{"compound": "Pd4Cu3In2", "space_group": "#12", "system": "neutral antisite Cu on the In sublattice, 36-atom host supercell, chemical potentials taken from the elemental phases", "method": "r²SCAN+SOC", "remark": "doubtful: it includes the strain energy of another functional's geometry", "formation energy [eV]": 1.21}
{"compound": "AuRhO2", "space_group": "P63/mmc", "system": "neutral Au-on-Rh antisite, 32-atom cell, from the pure elements", "method": "DFT (PBEsol)", "remark": "doubtful", "formation energy [eV]": 3.12}
{"compound": "NbPd5Al", "space_group": "#123", "system": "neutral Al interstitial, 28-atom host supercell, chemical potentials taken from the elemental phases", "method": "SevenNet-0 (machine-learned potential)", "formation energy [eV]": -2.10}
{"compound": "Sc3Pd2In4", "space_group": "#174", "system": "neutral antisite Sc on the Pd sublattice (next to 3 In and 6 Sc), 27-atom host supercell, chemical potentials taken from the elemental phases", "method": "DFT (r2SCAN)", "formation energy [eV]": 3.03}
{"compound": "ScCu8Sn3", "space_group": "#156", "system": "neutral H interstitial, 36-atom host supercell, chemical potentials taken from the elemental phases", "method": "DFT (r2SCAN)", "formation energy [eV]": 0.10}
{"compound": "HfZrZn2", "space_group": "#123", "system": "neutral antisite Zn on the Hf sublattice, 32-atom host supercell, chemical potentials taken from the elemental phases", "method": "DFT (r2SCAN)", "formation energy [eV]": 0.74}
{"compound": "ZrVCo4", "space_group": "F-43m", "system": "neutral Co-on-V antisite, 24-atom cell, from the pure elements", "method": "DFT (PBEsol)", "remark": "doubtful", "formation energy [eV]": 0.26}
{"compound": "Sc4PdZnAl2", "space_group": "#166", "system": "neutral Zn vacancy, 32-atom host supercell, chemical potentials taken from the elemental phases", "method": "hybrid DFT (HSE06)", "remark": "doubtful: it includes the strain energy of another functional's geometry", "formation energy [eV]": 1.73}
{"compound": "ScZr12Al3", "space_group": "#123", "system": "neutral Zr vacancy (site 1 of 5), 32-atom host supercell, chemical potentials taken from the elemental phases", "method": "PET-OMat-S (machine-learned potential)", "formation energy [eV]": 1.96}
{"compound": "MoPt2SiGe2", "space_group": "#26", "system": "neutral C interstitial, 24-atom host supercell, chemical potentials taken from the elemental phases", "method": "DFT (r2SCAN)", "formation energy [eV]": 2.28}
{"compound": "Y5Pt2Ag", "space_group": "#140", "system": "neutral Pt vacancy, 32-atom host supercell, chemical potentials taken from the elemental phases", "method": "PET-OMat-S (machine-learned potential)", "formation energy [eV]": 3.23}
{"compound": "Pt3S2Se2Te2", "space_group": "#8", "system": "neutral Te vacancy (site 2 of 2), 36-atom host supercell, chemical potentials taken from the elemental phases", "method": "rVV10", "remark": "doubtful: it relaxed to a cell whose proportions differ from the given one's by over 8%", "formation energy [eV]": 1.73}
{"compound": "HfPdCu", "space_group": "#129", "system": "neutral Cu vacancy, 24-atom host supercell, chemical potentials taken from the elemental phases", "method": "r²SCAN+D3(BJ)-ATM", "remark": "doubtful: it includes the strain energy of another functional's geometry", "formation energy [eV]": 1.45}
{"compound": "ScHf2Pt9", "space_group": "#123", "system": "neutral O interstitial, 24-atom host supercell, chemical potentials taken from the elemental phases", "method": "hybrid DFT (HSE06)", "remark": "doubtful: it includes the strain energy of another functional's geometry", "formation energy [eV]": 1.70}
{"compound": "Ca5Zn2Sb", "space_group": "Fmmm", "system": "neutral Ca vacancy (14-fold site), 32-atom cell, from the pure elements", "method": "r²SCAN+SOC", "remark": "doubtful: it includes the strain energy of another functional's geometry", "formation energy [eV]": 0.76}
{"compound": "Hf3ZrO8", "space_group": "#25", "system": "neutral Zr interstitial, 24-atom host supercell, chemical potentials taken from the elemental phases", "method": "DFT (PBEsol)", "formation energy [eV]": 3.19}
{"compound": "Sc2Zr2Ag", "space_group": "#139", "system": "neutral Ag vacancy, 25-atom host supercell, chemical potentials taken from the elemental phases", "method": "DFT (PBEsol)", "formation energy [eV]": 1.39}
{"compound": "BaRh3Ge2", "space_group": "#74", "system": "neutral Rh vacancy (site 1 of 2), 36-atom host supercell, chemical potentials taken from the elemental phases", "method": "DFT (PBEsol)", "remark": "doubtful", "formation energy [eV]": 1.26}
{"compound": "YIrZn4", "space_group": "#216", "system": "neutral antisite Ir on the Zn sublattice, 24-atom host supercell, chemical potentials taken from the elemental phases", "method": "rev-vdW-DF2", "remark": "doubtful: it includes the strain energy of another functional's geometry", "formation energy [eV]": 1.00}
{"compound": "WTiC2", "space_group": "Pmm2", "system": "neutral Ti-on-W antisite, 32-atom cell, from the pure elements", "method": "DFT (PBEsol)", "formation energy [eV]": -0.24}
{"compound": "La4SbSe2S", "space_group": "#74", "system": "neutral La vacancy (next to 2 S, 1 Sb and 3 Se), 32-atom host supercell, chemical potentials taken from the elemental phases", "method": "SevenNet-0 (machine-learned potential)", "formation energy [eV]": 2.16}
{"compound": "In7GaPAs7", "space_group": "P1", "system": "neutral In vacancy (site 2 of 7), 32-atom cell, from the pure elements", "method": "DFT (PBEsol)", "remark": "doubtful", "formation energy [eV]": 2.98}
{"compound": "LaZn3Si", "space_group": "#107", "system": "neutral antisite Zn on the Si sublattice, 25-atom host supercell, chemical potentials taken from the elemental phases", "method": "DFT (PBEsol)", "formation energy [eV]": 0.75}
{"compound": "WCoPt", "space_group": "#44", "system": "neutral antisite W on the Pt sublattice, 27-atom host supercell, chemical potentials taken from the elemental phases", "method": "vdW-DF2", "remark": "doubtful: it includes the strain energy of another functional's geometry", "formation energy [eV]": 1.16}
{"compound": "NbW3S3Se5", "space_group": "Cm", "system": "neutral W vacancy (site 1 of 3), 24-atom cell, from the pure elements", "method": "rMS-RPBEl", "remark": "doubtful: it includes the strain energy of another functional's geometry", "formation energy [eV]": 4.94}
{"compound": "SrNiCuSi", "space_group": "#187", "system": "neutral Cu interstitial, 32-atom host supercell, chemical potentials taken from the elemental phases", "method": "DFT (r2SCAN)", "formation energy [eV]": 1.34}
{"compound": "CrPd2Au", "space_group": "#123", "system": "neutral Cr vacancy, 32-atom host supercell, chemical potentials taken from the elemental phases", "method": "PET-OMat-S (machine-learned potential)", "formation energy [eV]": 1.02}
{"compound": "MgCd4Se2Te3", "space_group": "#8", "system": "neutral Cd vacancy (next to 4 Te), 30-atom host supercell, chemical potentials taken from the elemental phases", "method": "PET-OMat-S+D3(BJ) (machine-learned potential)", "formation energy [eV]": 2.14}
{"compound": "Mg2In3GaO8", "space_group": "#166", "system": "neutral Ga vacancy, 56-atom host supercell, chemical potentials taken from the elemental phases", "method": "DFT (r2SCAN)", "formation energy [eV]": 9.43}
{"compound": "Mg2MnGaN4", "space_group": "#31", "system": "neutral antisite Ga on the Mn sublattice, 32-atom host supercell, chemical potentials taken from the elemental phases", "method": "r²SCAN+rVV10", "formation energy [eV]": 1.38}
{"compound": "BaAl4Se7", "space_group": "#7", "system": "neutral Al vacancy (site 1 of 4), 24-atom host supercell, chemical potentials taken from the elemental phases", "method": "MACE-MPA-0 (machine-learned potential)", "formation energy [eV]": 3.30}
{"compound": "Ni2AuSn2", "space_group": "P3m1", "system": "neutral Au vacancy, 30-atom cell, from the pure elements", "method": "DFT (r2SCAN)", "formation energy [eV]": 0.81}